an Ru(0001)/a-TiN/Ru(0001) sandwich with a roughly 10 Å melt-quenched TiN layer between hcp Ru electrodes (lowest total energy among 3 small samples, stack order bottom → top, close-packed rows aligned parallel) was studied in r²SCAN (remark: a learned potential made the glass), where its net Bader charge per area of the lower Ru equals -4.5 e/nm², its net Bader charge per area of the TiN equals 6.2 e/nm² and its net Bader charge per area of the upper Ru equals -1.8 e/nm².
Within r²SCAN, the hcp Ru(0001) / Si-terminated fluorite CoSi2(111) junction (listed from the bottom up, matched at 13:7 surface cells, strained by up to 1%, each crystal's close-packed rows turned from the last one's by 5°) (remark: an idealized interface) is found to have a net Bader charge per area of the lower Ru of -2.4 e/nm² and a net Bader charge per area of the upper CoSi2 of 2.4 e/nm².
Within r²SCAN, the hcp Ru(0001) / C40 VSi2(0001) junction (listed from the bottom up, matched at 3:1 surface cells, strained by up to 1.7%, close-packed rows parallel) (remark: an idealized interface) is found to have a net Bader charge per area of the lower Ru of -4.9 e/nm² and a net Bader charge per area of the upper VSi2 of 4.9 e/nm².
Within r²SCAN, the hcp Ru(0001) / 7 atomic planes of bcc Mo(110) / hcp Ru(0001) junction (stack listed bottom to top, 15:14:15 surface unit cells, maximum strain 1.8%, twist between close-packed rows of successive crystals 11° then 11°) (remark: an idealized interface) is found to have a net Bader charge per area of the lower Ru of -3.1 e/nm², a net Bader charge per area of the Mo of 6.2 e/nm² and a net Bader charge per area of the upper Ru of -3.1 e/nm².
an Ru(0001)/a-Ta3SiN2/Ru(0001) sandwich with a roughly 10 Å melt-quenched Ta3SiN2 layer between hcp Ru electrodes (lowest total energy among 3 small samples, stack order bottom → top, close-packed rows aligned parallel) was studied in r²SCAN (remark: a learned potential made the glass), where its net Bader charge per area of the lower Ru equals -3.7 e/nm², its net Bader charge per area of the Ta3SiN2 equals 7.8 e/nm² and its net Bader charge per area of the upper Ru equals -4.1 e/nm².
the hcp Ru(0001) / one sheet of 2H-MoS2 / hcp Ru(0001) junction (listed from the bottom up, matched at 4:3:4 surface cells, strained by up to 1%, each crystal's close-packed rows turned from the last one's by 30° then 30°, taking the sheet's zigzag rows) was studied in r²SCAN+rVV10 (remark: an idealized interface), where its net Bader charge per area of the lower Ru equals 1.8 e/nm², its net Bader charge per area of the 2H-MoS2 equals -3.6 e/nm² and its net Bader charge per area of the upper Ru equals 1.8 e/nm².
the hcp Ru(0001) / 4 atomic planes of fcc Ir(111) / hcp Ru(0001) junction (listed from the bottom up, strained by up to 0.4%, close-packed rows parallel) was studied in r²SCAN (remark: an idealized interface), where its net Bader charge per area of the lower Ru equals 1.9 e/nm², its net Bader charge per area of the Ir equals -3.7 e/nm² and its net Bader charge per area of the upper Ru equals 1.9 e/nm².
the hcp Ru(0001) / 4 atomic planes of rock-salt TaC(001) / hcp Ru(0001) junction (listed from the bottom up, matched at 5:3:5 surface cells, strained by up to 2.5%, each crystal's close-packed rows turned from the last one's by 14° then 14°) was studied in r²SCAN (remark: an idealized interface; a lower structure may exist), where its net Bader charge per area of the lower Ru equals -1.0 e/nm², its net Bader charge per area of the TaC equals 2.0 e/nm² and its net Bader charge per area of the upper Ru equals -1.0 e/nm².
the hcp Ru(0001) / Sc-terminated CrB-type ScSi(010) junction (stacking listed from the bottom, 9:4 coincidence supercell, up to 2.1% strain, close-packed rows aligned) was studied in r²SCAN (remark: an idealized interface; a lower structure may exist), where its net Bader charge per area of the lower Ru equals -4.0 e/nm² and its net Bader charge per area of the upper ScSi equals 4.0 e/nm².
the hcp Ru(0001) / 7 atomic planes of Ta-terminated WC-type TaN(0001) / hcp Ru(0001) junction (stack listed bottom to top, 16:13:16 surface unit cells, maximum strain 1.4%, twist between close-packed rows of successive crystals 14° then 14°) was studied in r²SCAN (remark: an idealized interface), where its net Bader charge per area of the lower Ru equals -5.2 e/nm², its net Bader charge per area of the TaN equals 10.5 e/nm² and its net Bader charge per area of the upper Ru equals -5.2 e/nm².
the Ru(0001)/NiAl(110) junction between hcp Ru and CsCl-type NiAl (stacking listed from the bottom, 11:6 coincidence supercell, up to 1.7% strain, close-packed rows aligned) was studied in r²SCAN (remark: an idealized interface), where its net Bader charge per area of the lower Ru equals -5.0 e/nm² and its net Bader charge per area of the upper NiAl equals 5.0 e/nm².
Within r²SCAN, the hcp Ru(0001) / 7 atomic planes of N-terminated rock-salt TiN(111) / fcc Rh(111) junction (stack listed bottom to top, 9:7:9 surface unit cells, maximum strain 1.4%, twist between close-packed rows of successive crystals 19° then 19°) (remark: an idealized interface) is found to have a net Bader charge per area of the lower Ru of 4.6 e/nm², a net Bader charge per area of the TiN of -7.9 e/nm² and a net Bader charge per area of the upper Rh of 3.3 e/nm².
Within r²SCAN, the hcp Ru(0001) / CsCl-type RuAl(110) junction (listed from the bottom up, matched at 15:8 surface cells, strained by up to 2%, close-packed rows parallel) (remark: an idealized interface) is found to have a net Bader charge per area of the lower Ru of -3.0 e/nm² and a net Bader charge per area of the upper RuAl of 3.0 e/nm².
Within r²SCAN, an Ru(0001)/a-W2N/Ru(0001) sandwich with a roughly 10 Å melt-quenched W2N layer between hcp Ru electrodes (lowest total energy among 3 small samples, stack order bottom → top, close-packed rows aligned parallel) (remark: a learned potential made the glass) is found to have a net Bader charge per area of the lower Ru of -1.6 e/nm², a net Bader charge per area of the W2N of 4.3 e/nm² and a net Bader charge per area of the upper Ru of -2.7 e/nm².
the hcp Ru(0001) / about 10 Å of melt-quenched Ta / hcp Ru(0001) junction (lowest total energy among 3 small samples, stack order bottom → top, close-packed rows aligned parallel) was studied in r²SCAN (remark: a learned potential made the glass), where its net Bader charge per area of the lower Ru equals -5.1 e/nm², its net Bader charge per area of the Ta equals 10.3 e/nm² and its net Bader charge per area of the upper Ru equals -5.1 e/nm².
Within r²SCAN, an Ru(0001)/a-W2C/Ru(0001) sandwich with a roughly 10 Å melt-quenched W2C layer between hcp Ru electrodes (lowest total energy among 3 small samples, stack order bottom → top, close-packed rows aligned parallel) (remark: a learned potential made the glass; the film has reacted with the leads) is found to have a net Bader charge per area of the lower Ru of -0.3 e/nm², a net Bader charge per area of the W2C of 2.5 e/nm² and a net Bader charge per area of the upper Ru of -2.2 e/nm².
Within r²SCAN, the HCP Ru(0001)–FCC Al(111) contact (stack given from the bottom up, maximum strain 2.2%, parallel close-packed rows) (remark: an idealized interface) is found to have a net Bader charge per area of the lower Ru of -16.7 e/nm² and a net Bader charge per area of the upper Al of 16.7 e/nm².
the hcp Ru(0001) / 1 atomic plane of hcp Ti(0001) / hcp Ru(0001) junction (stack listed bottom to top, 16:13:16 surface unit cells, maximum strain 1.5%, twist between close-packed rows of successive crystals 14° then 14°) was studied in r²SCAN (remark: an idealized interface), where its net Bader charge per area of the lower Ru equals -7.9 e/nm², its net Bader charge per area of the Ti equals 15.8 e/nm² and its net Bader charge per area of the upper Ru equals -7.9 e/nm².
the hcp Ru(0001) / Y-terminated CrB-type YSi(010) junction (bottom-to-top order, 16:6 surface-cell match, maximum strain 1.4%, 23° twist between close-packed rows of successive crystals) was studied in r²SCAN (remark: an idealized interface), where its net Bader charge per area of the lower Ru equals -4.0 e/nm² and its net Bader charge per area of the upper YSi equals 4.0 e/nm².
Within r²SCAN, the hcp Ru(0001) / D022 Al3Ta(112) junction (listed from the bottom up, matched at 13:3 surface cells, strained by up to 2%, each crystal's close-packed rows turned from the last one's by 21°) (remark: an idealized interface) is found to have a net Bader charge per area of the lower Ru of -8.2 e/nm² and a net Bader charge per area of the upper Al3Ta of 8.2 e/nm².